Calculated properties

BaSrZr2O6 (space group No. 38)
functional: GGA-PBEsol
remark: doubtful: the result may have an error that comes from the set-up or the analysis
effective mass of electrons: 0.52 m_0

lanthanum scandium oxide (space group No. 156)
functional: r²SCAN
effective mass of electrons: 1.02 m_0

MgAs2O6 (space group No. 65)
functional: GGA-PBEsol
remark: doubtful: the gap is so narrow that the bands may be inverted
effective mass of electrons: 0.21 m_0

tetragonal potassium chlorostannate, -1.5% uniaxial strain along [001]
functional: r²SCAN
effective mass of electrons: 0.61 m_0

sodium metaniobate (space group No. 38), -3% uniaxial strain along [010]
functional: WC
effective mass of electrons: 0.48 m_0

Hf2ZrSnO8 (space group No. 25)
functional: GGA-PBE
effective mass of electrons: 0.51 m_0

Sr3GeSe (space group No. 156)
functional: GGA-PBEsol
effective mass of electrons: 0.17 m_0

smithsonite (zinc(II) carbonate)
functional: GGA-PBE
effective mass of electrons: 0.66 m_0

Mg5Zn2O7 (space group C2/m), +3% biaxial strain in the (100) plane
functional: GGA-PBE
effective mass of electrons: 0.28 m_0

Ge2N2O (space group Cmc21), -1.5% uniaxial strain along [001], other dimensions held
functional: LDA+SOC
effective mass of electrons: 0.33 m_0

InGaAl2O6 (space group No. 146), -0.5% biaxial strain in the (0001) plane
functional: GGA-PBE
effective mass of electrons: 0.30 m_0

Hf2ZrTiO8 (space group P2/m), +1.5% uniaxial strain along [001]
functional: GGA-PBEsol
remark: doubtful
effective mass of electrons: 1.49 m_0

NbVO5 (space group No. 8), +3% biaxial strain in the (001) plane, other dimensions held
functional: GGA-PBE
remark: doubtful
effective mass of electrons: 3.47 m_0

Be2YN2Cl (space group No. 187), +0.8% biaxial strain in the (0001) plane
functional: DFT-LDA
effective mass of electrons: 1.05 m_0

ZrS2 (space group P21/c), -1.6% biaxial strain in the (010) plane
functional: GGA-PBEsol
effective mass of electrons: 0.60 m_0

Bi2MoO6 (space group No. 64)
functional: GLLB-SC
remark: doubtful
effective mass of electrons: 0.41 m_0

Al2PSb (space group No. 160)
functional: DFT-LDA
remark: doubtful: the gap is so narrow that the bands may be inverted
effective mass of electrons: 0.13 m_0

Li2TaNbO6 (space group No. 123)
functional: r²SCAN
remark: doubtful
effective mass of electrons: 0.43 m_0

SiO2 (space group P6222), -1.2% biaxial strain in the (0001) plane
functional: GGA-PBE
remark: doubtful: the differences between the cells may be largely numerical noise or rounding
effective mass of electrons: 0.53 m_0
measured: SiO2 (amorphous): electron mass = 0.5 m_e (film, tunnelling effective mass, thermally grown thin oxide, Fowler-Nordheim tunnelling)

InGa5N6 (space group No. 8), +2% biaxial strain in the (001) plane, other dimensions held
functional: GGA-PBE
effective mass of electrons: 0.10 m_0

ScB7N8 (space group No. 38)
functional: DFT-LDA
effective mass of electrons: 1.24 m_0

MgCd3Te4 (space group No. 38)
functional: r²SCAN
effective mass of electrons: 0.12 m_0

Zr3TiO8 (space group No. 38), at 8 GPa
functional: DFT-LDA
effective mass of electrons: 1.16 m_0

Li3SI (space group No. 146)
functional: GGA-PBE
effective mass of electrons: 0.35 m_0

Cs2AgYCl6 (space group Fm-3m), +1.5% uniaxial strain along [001]
functional: GGA-PBEsol
effective mass of electrons: 0.37 m_0

hafnium(IV) silicate (space group No. 216)
functional: GGA-PBE
effective mass of electrons: 0.65 m_0

W2Se3Te (space group No. 156), at 8 GPa
functional: mBJ
effective mass of electrons: 0.42 m_0

Hf2SnO6 (space group No. 164)
functional: PW91
effective mass of electrons: 0.62 m_0

MgZrO3 (space group Cm)
functional: GGA-PBE
remark: doubtful
effective mass of electrons: 1.51 m_0

4H-carborundum (space group No. 186)
functional: GFN1-xTB (tight binding)
effective mass of electrons: 0.54 m_0
measured: electron mass = 0.36 m_e (4H, 300 K)

phosgenite-type Pb2CO3Br2, at 7.5 GPa
functional: GGA-PBEsol
effective mass of electrons: 0.51 m_0

cubic barium metatitanate (space group No. 221), -3.6% uniaxial strain along [110]
functional: TPSS
effective mass of electrons: 0.58 m_0
measured: unstrained BaTiO3 (phase not stated): electron mass = 10 m_e (smallest effective mass, slightly oxygen-deficient)